{"formula": "Ga2Al2GeO8", "sg": "C2/m", "xc": "DFT-r2SCAN", "percent change of axes for 1 percent of volume (a)": 0.56, "percent change of axes for 1 percent of volume (b)": 0.21, "percent change of axes for 1 percent of volume (c)": 0.18}